First-principles data

With r2SCAN and HSE06, we obtain for Ag3ZnF8 (Cm) a band center of the strongest IR absorption of 480 cm^-1, an intensity of the strongest IR band of 554 km/mol, a combined IR intensity of all vibrational modes of 3503 km/mol and a highest infrared-active longitudinal optical mode frequency of 569 cm^-1. With r2SCAN+rVV10 and r2SCAN, we obtain for Sr9As4S15 (R3m, rhombohedral) a band center of the strongest IR absorption of 202 cm^-1, an intensity of the strongest IR band of 1683 km/mol, a combined IR intensity of all vibrational modes of 8264 km/mol and a highest infrared-active longitudinal optical mode frequency of 372 cm^-1. With r2SCAN, we obtain for Ba3Mo2O9 (R-3c, rhombohedral) a band center of the strongest IR absorption of 749 cm^-1, an intensity of the strongest IR band of 3623 km/mol, a combined IR intensity of all vibrational modes of 10745 km/mol and a highest infrared-active longitudinal optical mode frequency of 843 cm^-1. Calculations on Cs3Fe2Br9 (P63/mmc, hexagonal) with r2SCAN+U+rVV10 and HSE06 yield a band center of the strongest IR absorption of 236 cm^-1, an intensity of the strongest IR band of 594 km/mol, a combined IR intensity of all vibrational modes of 1306 km/mol and a highest infrared-active longitudinal optical mode frequency of 256 cm^-1. Calculations on TiVO4 (C2/m) with PBEsol+U yield a band center of the strongest IR absorption of 471 cm^-1, an intensity of the strongest IR band of 3005 km/mol, a combined IR intensity of all vibrational modes of 11290 km/mol and a highest infrared-active longitudinal optical mode frequency of 1010 cm^-1. Calculations on ThSe2 (Pnma) with r2SCAN+rVV10 and r2SCAN yield a band center of the strongest IR absorption of 105 cm^-1, an intensity of the strongest IR band of 276 km/mol, a combined IR intensity of all vibrational modes of 1030 km/mol and a highest infrared-active longitudinal optical mode frequency of 231 cm^-1. With r2SCAN, we obtain for silver orthosilicate (Ag4SiO4) (P42/n, tetragonal) a band center of the strongest IR absorption of 867 cm^-1, an intensity of the strongest IR band of 2481 km/mol, a combined IR intensity of all vibrational modes of 4493 km/mol and a highest infrared-active longitudinal optical mode frequency of 920 cm^-1. Calculations on CaAg5SbO6 (P-31c) with r2SCAN yield a band center of the strongest IR absorption of 376 cm^-1, an intensity of the strongest IR band of 1780 km/mol, a combined IR intensity of all vibrational modes of 6717 km/mol and a highest infrared-active longitudinal optical mode frequency of 633 cm^-1. With r2SCAN+U and HSE06, we obtain for Sr2CoGe2O7 (P-421m, tetragonal) a band center of the strongest IR absorption of 703 cm^-1, an intensity of the strongest IR band of 1486 km/mol, a combined IR intensity of all vibrational modes of 5990 km/mol and a highest infrared-active longitudinal optical mode frequency of 863 cm^-1. With r2SCAN, we obtain for ZrTa(PO4)3 (R3c, rhombohedral) a band center of the strongest IR absorption of 927 cm^-1, an intensity of the strongest IR band of 5832 km/mol, a combined IR intensity of all vibrational modes of 24179 km/mol and a highest infrared-active longitudinal optical mode frequency of 1270 cm^-1. With r2SCAN, we obtain for Y2CuAuO4 (P-6m2, hexagonal) a band center of the strongest IR absorption of 333 cm^-1, an intensity of the strongest IR band of 2649 km/mol, a combined IR intensity of all vibrational modes of 4759 km/mol and a highest infrared-active longitudinal optical mode frequency of 729 cm^-1. With r2SCAN and HSE06, we obtain for CaAg(SeO3)2 (C2/c, monoclinic) a band center of the strongest IR absorption of 633 cm^-1, an intensity of the strongest IR band of 2357 km/mol, a combined IR intensity of all vibrational modes of 5897 km/mol and a highest infrared-active longitudinal optical mode frequency of 870 cm^-1. Calculations on YCuSe2 (C2/m, monoclinic) with r2SCAN yield a band center of the strongest IR absorption of 161 cm^-1, an intensity of the strongest IR band of 293 km/mol, a combined IR intensity of all vibrational modes of 914 km/mol and a highest infrared-active longitudinal optical mode frequency of 236 cm^-1. Calculations on Ag3PdSc3O8 (C2/m) with r2SCAN yield a band center of the strongest IR absorption of 360 cm^-1, an intensity of the strongest IR band of 2170 km/mol, a combined IR intensity of all vibrational modes of 11168 km/mol and a highest infrared-active longitudinal optical mode frequency of 644 cm^-1. With r2SCAN, we obtain for Ag2Ga2SeS3 (C2, monoclinic) a band center of the strongest IR absorption of 314 cm^-1, an intensity of the strongest IR band of 381 km/mol, a combined IR intensity of all vibrational modes of 2042 km/mol and a highest infrared-active longitudinal optical mode frequency of 381 cm^-1. With r2SCAN, we obtain for titanium niobium phosphate (TiNb(PO4)3) (R3c, rhombohedral) a band center of the strongest IR absorption of 921 cm^-1, an intensity of the strongest IR band of 5870 km/mol, a combined IR intensity of all vibrational modes of 30740 km/mol and a highest infrared-active longitudinal optical mode frequency of 1266 cm^-1. Calculations on CaAg2SiTe4 (I-42m, tetragonal) with r2SCAN+rVV10 and r2SCAN yield a band center of the strongest IR absorption of 345 cm^-1, an intensity of the strongest IR band of 414 km/mol, a combined IR intensity of all vibrational modes of 1411 km/mol and a highest infrared-active longitudinal optical mode frequency of 361 cm^-1. With r2SCAN+rVV10 and r2SCAN, we obtain for Sr2SnBiP (P21/m, monoclinic) a band center of the strongest IR absorption of 285 cm^-1, an intensity of the strongest IR band of 589 km/mol, a combined IR intensity of all vibrational modes of 1546 km/mol and a highest infrared-active longitudinal optical mode frequency of 315 cm^-1. With r2SCAN+rVV10 and HSE06, we obtain for Na6MnTe4 (P63mc, hexagonal) a band center of the strongest IR absorption of 115 cm^-1, an intensity of the strongest IR band of 411 km/mol, a combined IR intensity of all vibrational modes of 1444 km/mol and a highest infrared-active longitudinal optical mode frequency of 221 cm^-1. With r2SCAN+U and HSE06, we obtain for CrSbO4 (Cmmm) a band center of the strongest IR absorption of 503 cm^-1, an intensity of the strongest IR band of 1801 km/mol, a combined IR intensity of all vibrational modes of 4887 km/mol and a highest infrared-active longitudinal optical mode frequency of 816 cm^-1. With r2SCAN+U and HSE06, we obtain for Cu2CoF6 (C2/m, monoclinic) a band center of the strongest IR absorption of 454 cm^-1, an intensity of the strongest IR band of 561 km/mol, a combined IR intensity of all vibrational modes of 1981 km/mol and a highest infrared-active longitudinal optical mode frequency of 691 cm^-1. With r2SCAN+U and HSE06, we obtain for Mg2Co3O8 (P-1, triclinic) a band center of the strongest IR absorption of 560 cm^-1, an intensity of the strongest IR band of 3029 km/mol, a combined IR intensity of all vibrational modes of 9275 km/mol and a highest infrared-active longitudinal optical mode frequency of 768 cm^-1. Calculations on AlVAsO6 (P42nm, tetragonal) with r2SCAN+U and HSE06 yield a band center of the strongest IR absorption of 295 cm^-1, an intensity of the strongest IR band of 3772 km/mol, a combined IR intensity of all vibrational modes of 11458 km/mol and a highest infrared-active longitudinal optical mode frequency of 862 cm^-1. Calculations on α-RuP4 (P21/c) with r2SCAN yield a band center of the strongest IR absorption of 306 cm^-1, an intensity of the strongest IR band of 354 km/mol, a combined IR intensity of all vibrational modes of 1365 km/mol and a highest infrared-active longitudinal optical mode frequency of 516 cm^-1.